[transition-state theory on HSE06-D3(BJ)//r2SCAN+rVV10 with a CCSD(T) cluster correction] amorphous SiO2 with 4.1 F per nm², etch step (*O)2SiF2 + CF4(g) → (*O)SiF3 + *OCF3 (CF4 breaking the Si-O back bond; once the site has reacted with 1 HF), at the Si that starts bonded to F at 1.56, F at 1.57, O at 1.60 and O at 1.60 Å, whose 1.60 Å bond breaks, 1.45 nm² cell (remark: r2SCAN+rVV10 missed its lab check on barriers; one patch of a glass that a learned potential made; one site of one small amorphous model; the surface is metastable, as it has a lower form): log10 of the reaction rate per free site in s⁻¹ from the gas phase at 1 Torr and 25 °C = -55.3, log10 of the reaction rate per free site in s⁻¹ from the gas phase at 1 Torr and 250 °C = -30.8, log10 of the reaction rate per free site in s⁻¹ from the gas phase at 1 Torr and 600 °C = -17.6, decadic logarithm of the barrier-crossing rate constant in s⁻¹ from the adsorbed state at 25 °C = -47.5, decadic logarithm of the barrier-crossing rate constant in s⁻¹ from the adsorbed state at 250 °C = -22.1
[r2SCAN+rVV10//rev-vdW-DF2] SiH4 adsorbed on Si-terminated tetragonal MoSi2(112) precovered with 3.6 (Cp) per nm², slab area 1.65 × 10⁻¹⁴ cm² per cell (remark: the same calculation in rev-vdW-DF2 missed its lab check on clean surfaces; the search may have missed a lower arrangement of the layer; the clean surface's cell may differ in width): E_ads − E_ads(clean surface), positive if weaker = 0.00 eV
[ωB97M-V/C-PCM//B3LYP-D4] the aqueous cleavage of the Si-O bond of Si-OH at a corner of the cube Si8O12, whose other corners bear H (a cluster model of SiO2) by water, 3 further explicit waters, in pure water, associative path (remark: this method missed its lab check; the change with temperature is unreliable): decadic logarithm of the Eyring–Polanyi rate per bond in s⁻¹ at 80 °C in neat water = -5.1, decadic logarithm of the Eyring–Polanyi rate per bond in s⁻¹ at 160 °C in neat water = -3.6
[PBEsol + Landauer transport] interstitial F at the Σ5 (310)[001] symmetric tilt grain boundary in θ-CuAl2, solute coverage 2.2 atoms/nm² (remark: the same calculation in r2SCAN missed its lab check on pure metals' clean boundaries; may include another fault beside the boundary; may not be converged): segregation-induced change in GB specific resistance = 0.234 fΩ m², resistance-area product = 0.681 fΩ m², electron reflection coefficient R (mean) = 39.4 %, specific Landauer conductance (per unit area) = 0.5788 ×10¹⁵ S/m²
[r2SCAN + one-dimensional multiphonon theory with HSE06 coupling] IGZO (InGaZnO4) in P2/m, complex of an O interstitial and an O interstitial (O_i–O_i), cation-ordered cell, M = 1 μB at charge +1, M = 0 μB at charge 0 (remark: one charge is never the lowest (negative U); the pair isn't bound at some charges; one vibration describes it poorly; one charge would lose its carrier to a band; from an extrapolated curve; such values missed their lab check badly, and real capture can be far faster): hole trapping cross-section at 300 K, direct multiphonon mechanism, trap charge 0 before capture = 3e-19 cm²
[binary-encounter-Bethe (BEB) theory on Hartree-Fock orbitals with an ωB97M-V threshold] gaseous Ru(dmpd)2, name: bis(2,4-dimethylpentadienyl)ruthenium (remark: not checked against measurements): total electron impact ionisation cross-section at 8 eV = 0.165 Å²
[r²SCAN] Sn impurity at the fcc Rh Σ9 (221)[1-10] symmetric tilt GB, solute coverage 1.15 atoms/nm² (remark: this method missed its lab check): E_seg at the most stable site (reference: most stable site in bulk Rh, negative = bound) = -0.25 eV
[optB88-vdW//rev-vdW-DF2] Ta(CH3)Cl2 adsorbed on the N termination of epsilon-TaN(10-11) (remark: the same calculation in rev-vdW-DF2 missed its lab check): formation energy relative to Ta(s), CH4(g), HCl(g) and H2(g) = -3.95 eV
[PBEsol ΔSCF on r2SCAN+rVV10 geometries] clean MgO(100), F atom (in C4F5; bonded to C; F-C 1.37 Å) of reacted hexafluorobutadiene (split into C4F5 (on Mg and O) and F (on Mg)), surface concentration Γ = 0.71 nm⁻² (remark: its lab check passed, but had no case like this; other products may be lower): BE(F 1s) relative to E_vac of the surface prior to adsorption (single-line experimental calibration) = 691.21 eV
[PBEsol + non-self-consistent spin-orbit coupling on rescaled r2SCAN geometries] OsAl in Pm-3m, free-standing 3.03 nm thick (111) film, 35 atomic layers, both faces Al-terminated, 300 K, current along [10-1] (remark: not checked against measurements): width-normalized ballistic conductance = 31.0 G₀/nm, G_ballistic/A = 0.795 ×10¹⁵ S/m², per-area ballistic conductance ratio (G/A)/(G/A)_bulk = 0.636, bulk-normalized conductivity (CRTA, same τ as bulk) = 0.368
[r²SCAN] zircon (ZrSiO4), substitutional Li impurity at the Zr site (Li_Zr): shortest Li–O separation, defect charge 0 = 1.80 angstrom, Li dopant offset from the lattice site at q = 0 = 0.42 angstrom, shortest Li–O separation, defect charge -1 = 1.96 angstrom, Li dopant offset from the lattice site at q = -1 = 0.38 angstrom, shortest Li–O separation, defect charge -2 = 1.97 angstrom, Li dopant offset from the lattice site at q = -2 = 0.22 angstrom
[TASK] interstitial H near the interface of SiO2 on the polar faces of 4H-SiC (model 3), 2.0 Å into the amorphous SiO2 from interface 2, the C face, (000-1), of 4H-SiC against SiO2, bonded to 1 C at charge +1, bonded to 1 C at charge -1 (remark: one site in one model; a metastable level in HSE06; includes a wider rearrangement of the stack; its rebonding leaves an atom further out short of a bond; the H stays a proton, with its electrons on the stack's own atoms; its depth differs with its charge; the same calculation in HSE06 missed its lab check): +1/0 trap level above the valence band edge of 4H-SiC = 0.61 eV, 0/-1 trap level above the valence band edge of 4H-SiC = 0.41 eV
[r2SCAN+rVV10] adsorbate-free β-Ga2O3(010), etch step *Ga + *OH + HF(g) → *Ga-F + H2O(g) (HF turning OH into H2O; once the site has reacted with 1 HF), simulation box with 1.37 nm² in-plane area (remark: the surface is metastable, as it has a lower form): Ga-F distance at the transition state (a bond that the reaction forms) = 2.08 Å, O-H distance at the transition state (a bond that the reaction forms) = 1.44 Å, scissile F–H bond length in the transition structure = 1.01 angstrom, O-Ga distance at the TS (shorter of the two bonds cleaved) = 1.93 angstrom, O-Ga bond length at the saddle point, longer of two broken bonds = 2.24 angstrom
[rev-vdW-DF2] clean (110) surface of molybdenum, band of the umbrella of CH3 bonded to three Mo (mixed with the antisymmetric deformation of CH3 bonded to three Mo; one mode per cell) at the reacting site before the step Me* → CH2* + H* (earlier: Me is adsorbed alone), computational cell 1.1 nm² in area (remark: such values missed their lab check in r2SCAN+rVV10): harmonic frequency = 1219 cm-1
[LAK ΔSCF on r2SCAN geometries] amorphous In-Ga mixed oxide with a molar In-to-Ga ratio of 3:1, O atom (neighbours Ga at 1.85 Å (which has 4 O), In at 2.12 Å (5 O), In at 2.14 Å (7 O)), undefected host, quenched structure no. 5 (remark: not checked against measurements; a learned potential made the glass): oxygen 1s core-level binding energy minus its mean value in the film without defects = 0.01 eV
[ωB97M-V//ωB97X-D3(BJ)] gaseous Rh(N(CH3)2)Cl2 (remark: a ground state's spin is unsure): ground-state spin multiplicity (2S+1) = 3
[r²SCAN] amorphous Ga-Zn oxide (Ga:Zn = 5:1), O atom (bonded to 3 Ga at 1.84 to 2.02 Å), defect-free, quenched sample 5 (remark: such values missed their lab check; a learned potential made the glass): C_Q (e²qQ/h) of ¹⁷O = 4.39 MHz, η (EFG) = 0.47
[binary-encounter-Bethe (BEB) theory on G0W0 levels//ωB97X-D3(BJ)] gaseous SiI(NMe2), name: (dimethylamido)iodosilicon (remark: not checked against measurements): total electron impact ionisation cross-section at 70 eV = 17.5 Å², total electron impact ionisation cross-section at 100 eV = 16.4 Å², total electron impact ionisation cross-section at 200 eV = 12.4 Å², total electron impact ionisation cross-section at 500 eV = 6.97 Å², total electron impact ionisation cross-section at 1000 eV = 4.15 Å²
[HSE06] baddeleyite-type hafnia, complex of a substitutional In impurity at the Hf site and a substitutional Lu impurity at the Hf site (In_Hf–Lu_Hf), charge -1, spin 1/2, about C1 symmetry, nucleus: In with 7 O at 2.11 to 2.38 Å, part of the defect, 2.28 Å from the atom with the most spin (remark: this charge is never the stable one): ¹¹⁵In nuclear quadrupole coupling constant = 108 MHz, quadrupole asymmetry parameter = 0.70, spin-up minus spin-down electron count in the atom's Voronoi cell = -0.004 electrons, integrated s spin density inside the atomic PAW sphere = -0.002 electrons, N_p↑ − N_p↓ in the atom's PAW sphere = -0.004 electrons
[r2SCAN+rVV10] bare α-Al2O3(1-102), etch step *OH + *OH → *O + H2O(g) (H2O forming from OH and a neighbouring OH; once the site has reacted with 2 HCl), 1.22 nm² cell (remark: the initial surface may have a lower form): HOMO level of the slab before the etch step (E_vac = 0) = -7.36 eV, lowest unoccupied level of the slab relative to the vacuum level before reaction = -2.64 eV
[HSE06-D3(BJ)//r2SCAN+rVV10] OH/H2O-terminated GaN(0001) in a 3:1 ratio over all outermost Ga atoms, reaction O-H* + Ti(NMe2)4 → O-Ti(NMe2)3* + HNMe2 (first ligand exchange), slab model with a 1.05 nm² lateral cell (remark: not checked against measurements; other bonds change too; the polar slab has an unscreened field): net reaction energy including product desorption, from separated reactants to separated products = -2.51 eV, reaction energy to the adsorbed product state, referenced to the separated reactants, before desorption = -1.39 eV
[CCSD(T)//ωB97X-D3(BJ)] the gas-phase ion-pair formation e⁻ + AsMe2(OtBu) → AsMe2⁻ + OtBu⁺ (rearranged) + e⁻ (remark: not checked against measurements): thermochemical threshold at 0 K = 8.46 eV
[LDA on r2SCAN+rVV10 geometries] free-standing ZrO2 slab (parent phase: antipolar orthorhombic Pbca, orientation: (100), cation layers: 6), indexed with a = 10.1 Å, b = 5.3 Å, c = 5.1 Å, O adatoms in a peroxo configuration, 1 per 27 Å² cell on each face (remark: not checked against measurements; the bare film is only metastable): energy change on O2 uptake by the bare film to form peroxide, per oxygen atom added (negative if favored) = -0.007 eV
[rev-vdW-DF2//r2SCAN+rVV10] GaF3(01-12) at its fivefold site, reaction Ga* + 3 F* + 2 CO(g) → Ga vacancy + GaF3(CO)2(g) at a top Ga atom (originally bonded to 5 F), periodic surface cell, 2.01 nm² in area (remark: not checked against measurements): net reaction energy per atom removed = 2.94 eV